Computed values

Compound	Symmetry	Case	Theory	Remark	Result
ZrTaNb<sub>6</sub>	Amm2	-	HSE	-	near-Fermi-level density of states (DOS, window half-width ≈ 0.4 eV) 1.173 states/eV per atom
LiCe<sub>2</sub>O<sub>3</sub>H(100) slab	Immm	5.2 Å film	GGA-PBEsol	-	theoretical band gap 0.00 eV
Zr<sub>2</sub>AlSi<sub>2</sub>(100) slab	Immm	7.7 Å film	r²SCAN+SOC	doubtful: it includes the strain energy of another functional's geometry	surface energy σ 1.84 J/m2
Mn<sub>2</sub>CrGeS<sub>6</sub>	R3	point defect Ge<sub>i</sub><sup>0</sup>, 30-atom cell	r²SCAN	-	near-Fermi-level density of states (DOS, window half-width ≈ 0.4 eV) 0.273 states/eV per atom; spin polarisation of the electronic states near the Fermi level 54.20 %; total magnetization of the cell 33.3 μ_B; maximum atom-resolved spin moment 4.209 μ_B
InAl<sub>9</sub>Sb<sub>10</sub>	P1	point defect Mg<sub>Al</sub> (site 9 of 9), 1 in 18	r²SCAN+D3(BJ)-ATM	-	substitution energy E<sub>sub</sub> 0.39 eV
Pt<sub>3</sub>GeBi<sub>5</sub>(10-10) slab	P31m	5.7 Å film	PET-OMAD-S (machine-learned potential)	-	surface energy σ 0.70 J/m2
Na<sub>2</sub>H<sub>4</sub>AlO<sub>4</sub>Cl	P4/nmm	point defect Na<sub>Al</sub><sup>0</sup>, 48-atom cell	PBEsol+D3(BJ)	-	total magnetization of the cell 2 μ_B; maximum atom-resolved spin moment 0.333 μ_B
FeCo11Ni3Cu3	P31m	middle pair	HSE	doubtful: it includes the strain energy of another functional's geometry	defect–defect interaction energy (negative if attractive) 0.160 eV